Computed values

According to PBEsol+D3(BJ), the (1 0 0) beta-InGaO3 surface (19.4-Å-thick slab) has a computed minimum vertical band gap of 1.426 eV. As measured, bulk InGaO3 (β-Ga2O3 type, C2/m) has a band gap of 3.3 eV (approximate).
According to DFT-LDA, a freestanding sheet of tungsten sulfide WS2 has a conduction band minimum below the vacuum level of 3.99 eV.
According to GGA-PBE, the (1 0 0) orthorhombic Nb2V2CN3 surface [Imm2, #44] (7.2-Å-thick slab) has an average DOS within approximately ±0.2 eV of the Fermi level of 0.679 states/eV per atom.
According to GGA-PBEsol, orthorhombic SrEuSiGe3 [Imm2, #44] has a heat of formation of -0.55 eV/atom.
According to HSE06 hybrid DFT, the (001) surface of LiGaO2 [I41/amd] (10.7 Å film) has a computed bandgap energy of 3.25 eV. As measured, bulk LiGaO2 (orthorhombic, Pna21) has a band gap of 5.6 eV.
At the DFT-LDA level, orthorhombic SiO2 [Pna2_1, #33] (remark: doubtful: it includes the strain energy of another functional's geometry) shows a heat of formation of -2.98 eV/atom. Experimentally, SiO2 (cristobalite) has a formation enthalpy of -909.5 kJ/mol (298 K, marked uncertain).
At the r2SCAN meta-GGA level, Ni7Sn4 [P-6m2] shows an average DOS within approximately ±0.4 eV of the Fermi level of 0.568 states/eV per atom.
According to LAK, monoclinic Sn2STe3 [P2/m, #10] (remark: doubtful: it includes the strain energy of another functional's geometry) has a heat of formation of -0.02 eV/atom.